Crystal & Space group & Case & Functional & Cell volume per atom [Å3/atom] \\
\hline
Ni$_{2}$PbGa$_{2}$ & P6$_{3}$/mmc, hexagonal & - & r²SCAN & 17 \\
MnCoNi$_{14}$ & Amm2, orthorhombic & -2.4% [010] uniaxial strain & MEAM (force field) & 11 \\